PBE+D3(BJ) run on molybdenum rhenium sulfide MoReS₄ [Pm] finished: density of states within about 0.2 eV of the Fermi level = 0.467 states/eV per atom